Simulation summary

Q: What does transition-state theory on RPBE//r2SCAN+rVV10 give for the reaction O-Cr(acac)2* + H2O → O-Cr(OH)(acac)* + Hacac (co-reactant's ligand exchange; following O-H* + Cr(acac)3 → O-Cr(acac)2* + Hacac; the grafted Cr is bonded to one O and one OH of the surface) on α-cristobalite SiO2(101) with single silanols (one OH per surface Si) at 4.9 per nm² (slab model with a 1.63 nm² lateral cell) (remark: r2SCAN+rVV10 missed its lab check on barriers; a lower path may exist; the products lie above the transition state; the saddle may be that of another motion)?
A: The log10 of the rate constant of crossing the barrier in s⁻¹ (from the adsorbed state, 300 °C) is 3.2 and the log10 of the rate constant of crossing the barrier in s⁻¹ (from the adsorbed state, 400 °C) is 4.6.